First-principles data

r²SCAN predicts that a (100) slab of tetragonal LiY<sub>4</sub>Zn<sub>3</sub> [I4/mmm, No. 139] has a surface energy of 1.1 J/m2.

r²SCAN gives a (210) slab of tetragonal AcCu<sub>2</sub>Zn<sub>9</sub> [I4<sub>1</sub>/amd, No. 141] a surface energy of 1.2 J/m2.

r²SCAN predicts that the (100) surface of CaMg26Se27 [Fm-3m] has a surface energy of 0.4 J/m2.

r²SCAN predicts that a (10-12) slab of niccolite (NiAs) (no spin) has a surface energy of 1.0 J/m2.